Simulation summary

vdW-DF3-opt1 predicts that Ta substituting for Pt (11-fold site) in Pt2Si (P31m) (1 in 18) (remark: doubtful: it includes the strain energy of another functional's geometry) has an energy of substitution of 0.42 eV.
hybrid DFT (HSE06) predicts that a Ca_{Pt}^× center in CaRuPtSi2 (I-4m2) (25-atom cell, from the pure elements) (remark: doubtful: it includes the strain energy of another functional's geometry) has an E_form of 5.43 eV.
DFT (r2SCAN) gives a Cr_{Fe} center in NbFeB4 (P6/mmm) (1 in 4) (remark: doubtful: it relaxed to a cell whose proportions differ from the given one's by over 8%) an energy of substitution of -1.93 eV.
r2SCAN+rVV10 gives CrRu5Al4 (P4/mmm) (remark: doubtful: it includes the strain energy of another functional's geometry) an enthalpy of formation of -0.56 eV atom⁻¹.
DFT (r2SCAN) gives VMo4Si3 (I4/mcm) a length of lattice vector a of 9.608 Å, a lattice parameter c of 4.813 Å, a mass density of 7.759 g/cm^3, an average distance from each atom to its closest neighbor of 2.506 Å and a minimum distance between any two atoms of 2.406 Å.
DFT-PBEsol predicts that an Al_{Cr}^× center in CrCuAl2 (P4/mmm) (32-atom cell) has an electronic DOS in a window of about ±0.4 eV centered on the Fermi energy of 0.531 states/eV per atom, a DOS spin polarization near EF of 5.01 %, a net spin magnetization integrated over the cell of 8.162 Bohr magnetons and a maximum local spin moment of 1.578 Bohr magnetons.
hybrid DFT (HSE06) gives CaLa2ZrO6 (P2_1/c) a calculated electronic band gap of 6.18 eV.
DFT (r2SCAN) predicts that Sc2Zn3Al (P6_3/mmc) has an enthalpy of formation of -0.45 eV atom⁻¹.
hybrid DFT (HSE06) predicts that a (110) slab of ScCoCuIn (F-43m) (6.6 Å film) (remark: doubtful) has a WF of 3.91 eV.
DFT-PBEsol predicts that In6TeSe2S12 (I4/m) has a volume of 24.2 A^3/atom.
optB88-vdW gives a (100) slab of CaCoNiGe2 (I-4m2) (7.9 Å film) (remark: doubtful) a WF of 3.93 eV.
OFR2 gives a Pt_{Rh} center in RhZn7 (Fm-3m) (1 in 4) (remark: doubtful: it includes the strain energy of another functional's geometry) an energy of substitution of -0.07 eV.